Zn2GeTe4 [P-3m1, trigonal], (11-23)-oriented surface | r2SCAN+rVV10 | surface energy: 0.26 J/m²
A15 trimolybdenum silicide [Pm-3n, cubic] | r2SCAN | density: 9.00 g/cm³ | energy above competing phases: -63 meV/atom | cohesive energy: 5.72 eV/atom | states at Fermi level: 0.44 per eV per atom [measured: density 8.8 g/cm³ (cubic)]